Computed values

Task: estimate the r2SCAN+U result for triclinic BiNiNbO₅ (bismuth nickel niobium oxide) in P1̄.
Answer: Bi 6s electron count per atom (filled states) 1.7, DOS-weighted average of E − E_VBM over occupied Bi 6s states -8.27 eV, Bi 6p electron count per atom (filled states) 1.4, DOS-weighted average of E − E_VBM over occupied Bi 6p states -3.56 eV, Ni 3d electron count per atom (filled states) 8.2 and DOS-weighted average of E − E_VBM over occupied Ni 3d states -2.39 eV

Task: estimate the r2SCAN meta-GGA result for tetragonal CePd₂Si₂ (cerium palladium silicide) in I4/mmm.
Answer: Ce 5d electron count per atom (filled states) 2.3, EF-referenced center of mass of the occupied Ce 5d partial DOS -2.59 eV, Ce 4f electron count per atom (filled states) 1.1, EF-referenced center of mass of the occupied Ce 4f partial DOS -0.40 eV, Pd 4d electron count per atom (filled states) 9.2 and EF-referenced center of mass of the occupied Pd 4d partial DOS -3.73 eV